{"formula": "Ge transport along the coincidence interface of Cu(111) with TaN(0001) of WC type, N-terminated", "case": "domain-matched at 4:3 surface unit cells, 30° twist, TaN carrying strains of -0.6% and -0.6%", "xc": "RPBE", "remark": "the same calculation in r2SCAN missed its lab check; an idealized interface", "segregation energy from its most stable site in bulk Cu (negative if bound) [eV]": -0.05}
{"formula": "migration of fluorine in the plane of the coincidence interface between Cu(111) and the N-terminated (111) face of TiN", "case": "domain-matched at 4:3 surface unit cells, 30° twist, TiN carrying strains of -2.4% and -2.4%", "xc": "DFT (PBEsol)", "remark": "the same calculation in r2SCAN missed its lab check; an idealized interface; some host atoms leave their sites in the lowest form", "segregation energy from its most stable site in bulk Cu (negative if bound) [eV]": -0.73}
{"formula": "cobalt diffusion along the Σ5 (210)[001] symmetric tilt grain boundary in fcc copper", "xc": "DFT (PBEsol)", "remark": "the same calculation in r2SCAN missed its lab check", "segregation energy from its most stable site in bulk Cu (negative if bound) [eV]": 0.01}
{"formula": "Bi diffusion along the coincidence interface of Cu(111) with bcc Ta(110)", "case": "matched at 14:10 surface cells, rotated by 10.2°, Ta strained by 3.1% and -2.7%", "xc": "RPBE", "remark": "the same calculation in r2SCAN missed its lab check; an idealized interface", "segregation energy from its most stable site in bulk Cu (negative if bound) [eV]": -0.63}